Computed values

Within DFT-r2SCAN, SrCaZnSbAs (#36) is found to have a r2SCAN gap without the coupling of 0.70 eV.
Within r2SCAN+rVV10, KAuPaTe3 (#63) is found to have a net magnetic moment of 0.00 μB per atom.